Computed values

Formula, Space group, Case, Functional, Calculated smallest direct gap [eV], Energy relative to the unstrained cell [meV/atom], "Uniaxial stress, positive in tension [GPa]"
PbS2, I4/mcm, +1.2% uniaxial strain along [100], hybrid DFT (HSE06), 1.393, 0.398, 0.448